Calculated properties

Calculations on Cu2Ag2Au7 (Imm2) with DFT-r2SCAN yield an average Cu Bader charge of 0.39 e, an average Ag Bader charge of 0.25 e and an average Au Bader charge of -0.18 e.
Calculations on Re₂Sb₄O₁₃ (P-1, No. 2) with r²SCAN+rVV10 yield an average Re Bader charge of 2.92 e, an average Sb Bader charge of 2.05 e and an average O Bader charge of -1.08 e.